r²SCAN run on Nd₃Pt₇Sb₄ (001) surface [C2/m, #12], terminated by half a layer of Pt over Sb finished: work function = 4.19 eV
PBE0 run on monoclinic HfO2 [P21/c], Mg on Hf's site next to Sn on Hf's site finished: binding energy (positive if they attract) (Mg_Hf(0) + Sn_Hf(0) → Mg_Hf–Sn_Hf(0)) = 0.30 eV, binding energy (positive if they attract) (Mg_Hf(-2) + Sn_Hf(0) → Mg_Hf–Sn_Hf(-2)) = 0.06 eV, binding energy (positive if they attract) (Mg_Hf(-2) + Sn_Hf(-2) → Mg_Hf–Sn_Hf(-4)) = -0.44 eV
r2SCAN with HSE06 band edges run on Zn₂Si₂SbAs₃ [C2, #5], vacancy on the As sublattice, multiplicity 4, Wyckoff letter c, fractional position 0.25, 0.27, 0.74 (remark: further charges may be stable) finished: unpaired electrons (charge +1) = 0.00, unpaired electrons (charge -1) = 0.00, unpaired electrons (charge -2) = 1
r2SCAN+rVV10 with HSE06 band edges run on In₄AsP₃ [P4̄3m, #215], H at an interstitial site (remark: further charges may be stable) finished: transition level above valence band (+1/-1) = 1.04 eV, transition level below conduction band (+1/-1) = 0.10 eV